Simulation summary

amorphous Hf2Si2O5N2, reaction Hf-O + NH3 → Hf-NH2 + H-O of one molecule with one Hf-O bond, at one 1.96 Å bond picked for a low product, with the attacked Hf bonded to 6 O, and the leaving O to 2 Hf at an angle of 147° to the bond by r2SCAN+rVV10 (remark: a learned potential made the glass; other bonds change too; the attacked bond doesn't fully break) -> zero-point correction to E_TS, with the free gas and the empty glass as reference -0.01 eV, reaction-energy zero-point correction ΔZPE (free gas and pristine glass as reference) 0.07 eV